According to optB88-vdW//rev-vdW-DF2, N$_{2}$O* dissociation into N$_{2}$* + O* on the Rh(111) surface at an acac coverage of 1.9 nm⁻² (1.57 nm² cell, acac: acetylacetonate) (remark: the same calculation in rev-vdW-DF2 missed its lab check on clean surfaces' barriers) has an activation barrier from the adsorbed reactant of 0.08 eV, a reverse activation barrier from the separately adsorbed products of 2.61 eV and an energy of the transition state relative to the gas-phase reactant of -0.65 eV.